Computed values

- InGaSb2Se2Te4 [Pm]: r2SCAN+D3(BJ) (remark: without LO-TO splitting) top zone-centre optical mode 203 cm-1
- CaAu2Al [R-3m]: PET-OMAD-S (machine-learned potential) lowest optical phonon frequency at Γ (imaginary shown as negative) 81.22 cm-1
- vacancy-ordered double perovskite Rb2WCl6 [Fm-3m]: GGA-PBEsol formation energy from the elements -1.41 eV per atom; vs experiment: formation enthalpy = -1429 kJ/mol, or -1.646 eV/atom (single crystal, 298 K)
- rock-salt scandium phosphide: GGA-PBEsol ν (Hill average) 0.238, polycrystalline longitudinal sound velocity 7.437 km/s, S-wave velocity of the polycrystalline material 4.362 km/s, Debye temperature ΘD from the average sound velocity 548.7 K
- IrCuAl2 [Fm-3m]: HSE (remark: without LO-TO splitting) top zone-centre optical mode 318 cm-1
- Mg4GeSiO8 [P3m1]: r²SCAN lowest optical phonon frequency at Γ (imaginary shown as negative) 141.9 cm-1, average lattice thermal conductivity at 300 K 6.412 W/mK, κ_lat ⊥ c at 300 K 4.714 W/mK, c-axis κ_lat at 300 K 9.808 W/mK, average lattice thermal conductivity of the isotopically pure crystal at 300 K 6.525 W/mK
- YScSe2 [R3m]: PET-MAD-S 1.6 (machine-learned potential) elastic stiffness constant C44 66.64 GPa, ν (Hill average) 0.246, polycrystalline longitudinal sound velocity 5.234 km/s, S-wave velocity of the polycrystalline material 3.038 km/s, Debye temperature ΘD from the average sound velocity 357.2 K
- Cd3ZnS3Te [Pm], -1% biaxial strain in the (010) plane: GGA-PBEsol calculated minimum vertical band gap 0.841 eV
- SrCuSi [I4_1md]: GGA-PBEsol electronic DOS in a window of about ±0.2 eV centered on the Fermi energy 0.484 states/eV per atom
- Mg2Si2PSb3 [C2]: PET-OMAD-S (machine-learned potential) formation energy from the elements -0.11 eV per atom
- Al2AsSb [I-42d], +2.4% biaxial strain in the (001) plane, other dimensions held: r²SCAN mean nearest-neighbour distance 2.564 Å, d_min(Sb–first shell) 2.702 Å, maximum first-shell bond length around antimony 2.702 Å
- Ti2Pd2NiCuZn2 [P-4m2]: GGA-PBEsol elastic stiffness constant C33 182.9 GPa, elastic stiffness constant C44 80.86 GPa, ν (Hill average) 0.391, polycrystalline longitudinal sound velocity 5.056 km/s, S-wave velocity of the polycrystalline material 2.143 km/s, Debye temperature ΘD from the average sound velocity 302.3 K